Simulation summary

Compound  Space group  Case  Method  Remark  Result
Al2GaInN4  Amm2  neutral gallium vacancy defect (Vac_{Ga}), simulation box of 32 atoms  B3LYP  -  net spin moment of the cell 3 μB; largest spin moment on one atom 0.529 μB
Ni2PdFe2Mn  -  thin (110)-oriented layer, thickness t ≈ 7 Å  mBEEF  -  density of states within about 0.2 eV of the Fermi level 0.679 states/eV per atom; spin polarisation near the Fermi level -54.27 %; largest spin moment on one atom 4.221 μB
Ta2W3Mo4  P-3m1  (11-20) surface, 6.7 Å film  PBEsol  -  work function 4.80 eV
Ni5Si  -  thin (010)-oriented layer, thickness t ≈ 11 Å  MS1  -  density of states within about 0.2 eV of the Fermi level 0.580 states/eV per atom; spin polarisation near the Fermi level -39.76 %; largest spin moment on one atom 0.609 μB
Mg3Se2Te  Cc  (010) surface, 6.5 Å film  r2SCAN+rVV10  -  ionization energy 6.04 eV
Cr4ZrHf  F-43m  vanadium atom occupying a chromium lattice site, 1 out of 16  HSE06  -  density of states within about 0.4 eV of the Fermi level 0.535 states/eV per atom
AsNbO4  P2_1  neutral arsenic vacancy defect (Vac_{As}), simulation box of 24 atoms  WC  -  net spin moment of the cell 1 μB; largest spin moment on one atom 0.150 μB
D022 Pt3V  -  (100) facet, 5.8 Å thick film  LDA  -  density of states within about 0.2 eV of the Fermi level 1.257 states/eV per atom; spin polarisation near the Fermi level 24.99 %; largest spin moment on one atom 1.388 μB
Rh3Ru  I4/mmm  -  r2SCAN  -  density of states within about 0.2 eV of the Fermi level 1.125 states/eV per atom
Ir8YSr3  Cm  neutral iridium vacancy defect (Vac_{Ir}) (site 3 of 4), 36 atoms per supercell, pure elements as reference  r2SCAN  -  defect formation energy 1.45 eV
Li2PtF6  P42/mnm  (100) surface, 9.3 Å film  HSE06  -  electron affinity 7.90 eV
Pb3S2Se  Immm  (010) facet, 12.0 Å thick film  SG4  -  electron affinity 3.16 eV
InRh5Ta4  P4/mmm  (110) facet, 8.1 Å thick film  TM  doubtful: it includes the strain energy of another functional's geometry  surface energy 2.79 J/m2
ZnHg2Cd2S5  Cm  -  HSE06  -  energy of formation -0.60 eV/atom
IrCs2ClBr5  I4mm  iron atom occupying an iridium lattice site (Fe_{Ir}), 1 out of 4  LDA  -  density of states within about 0.4 eV of the Fermi level 0.812 states/eV per atom; spin polarisation near the Fermi level -15.74 %; net spin moment of the cell 7.258 μB; largest spin moment on one atom 3.363 μB
Sn6PbGeSi4  C222  -  GFN1-xTB (tight binding)  -  volume 29.2 Å³/atom